Calculated properties

[vdW-DF-cx] AlB2-type HfB2: electronic density of states near the Fermi level (within about 0.2 eV) = 0.099 states/eV per atom
[GGA-PBEsol] OsRuB4 in Pmm2: electronic density of states near the Fermi level (within about 0.2 eV) = 0.213 states/eV per atom
[GGA-PBE] HfVTiN3 in P3m1: electronic density of states near the Fermi level (within about 0.2 eV) = 0.478 states/eV per atom
[r²SCAN] IrCoCu2Al4 in Cmm2, +2.25% uniaxial strain along [010], other dimensions held: electronic density of states near the Fermi level (within about 0.2 eV) = 0.084 states/eV per atom
[r²SCAN] Pb3SiC2 in P3m1, under an applied pressure of 0.5 GPa: electronic density of states near the Fermi level (within about 0.2 eV) = 0.260 states/eV per atom
[GGA-PBEsol] Ag3In4Sb in Pm, +0.75% [100]/[010] shear strain: electronic density of states near the Fermi level (within about 0.2 eV) = 0.367 states/eV per atom, strain energy per atom = 0.055 meV atom⁻¹, shearing stress = 0.106 GPa
[GGA-PBE] HfZr2TiN4 in Pmm2, +2% biaxial strain in the (001) plane, other dimensions held (remark: doubtful: the k-mesh, or the interpolation on it, may be too coarse): electronic density of states near the Fermi level (within about 0.2 eV) = 0.316 states/eV per atom
[GGA-PBEsol] MnTe in P6_3/mmc, +2.25% [11-20]/[0001] shear strain (remark: doubtful): electronic density of states near the Fermi level (within about 0.2 eV) = 0.348 states/eV per atom
[LDA] W3GeSi5 in Imm2 (remark: doubtful): electronic density of states near the Fermi level (within about 0.2 eV) = 0.116 states/eV per atom
[revTPSS] FeCo2CSn in P4/mmm: electronic density of states near the Fermi level (within about 0.2 eV) = 0.468 states/eV per atom, spin polarization P close to the Fermi level = 11.72 %, largest local magnetic moment (spin contribution) = 1.500 Bohr magnetons
[BLYP] Ta3AlC4 in Cmmm: electronic density of states near the Fermi level (within about 0.2 eV) = 0.301 states/eV per atom
[AM05] Pt4GeSi in C2/m: electronic density of states near the Fermi level (within about 0.2 eV) = 0.251 states/eV per atom
[GGA-PBEsol] YbGeP2 in P3m1, under an applied pressure of 4 GPa (remark: doubtful): electronic density of states near the Fermi level (within about 0.2 eV) = 0.589 states/eV per atom, average electron speed at the Fermi level = 3.866 10⁵ m/s
[GGA-PBEsol] FeSe, atomically thin sheet, under an in-plane biaxial strain of +0.8% (remark: doubtful): electronic density of states near the Fermi level (within about 0.2 eV) = 0.668 states/eV per atom, strain energy per atom = 0.724 meV atom⁻¹, average in-plane stress (tensile positive) = 0.682 N/m
[GGA-PBEsol] L10 NiFe in P4/mmm, +1.5% uniaxial strain along [100]: electronic density of states near the Fermi level (within about 0.2 eV) = 0.648 states/eV per atom, average electron speed at the Fermi level = 4.541 10⁵ m/s, spin polarization P close to the Fermi level = -36.44 %, largest local magnetic moment (spin contribution) = 2.558 Bohr magnetons [experiment: unstrained Fe0.5Ni0.5 (alloy, Fm-3m): ordered moment 2.54 μB (single crystal, for Fe, 300 K, disordered, neutron scattering)]
[GGA-PBEsol] InGaNAs in P3m1, +2.4% uniaxial strain along [11-20], other dimensions held: electronic density of states near the Fermi level (within about 0.2 eV) = 0.123 states/eV per atom, strain energy per atom = 3.735 meV atom⁻¹, uniaxial stress (tension positive) = 2.730 GPa